{"compound": "amorphous In-Ga-Zn oxide (In:Ga:Zn = 10:1:1)", "system": "O atom (bonded to 4 In at 2.15 to 2.29 Å), defect-free, quenched sample 5", "method": "r2SCAN meta-GGA", "remark": "such values missed their lab check; a learned potential made the glass", "¹⁷O quadrupolar coupling constant C_Q [MHz]": -2.62, "EFG asymmetry parameter η": 0.65}